Calculated properties

Calculations on tetragonal intermetallic BaAl₄ [I4/mmm] (biaxially strained by +1.5% in the (001) plane) with RPBE yield an average volume per atom of 24.5 Å³ per atom.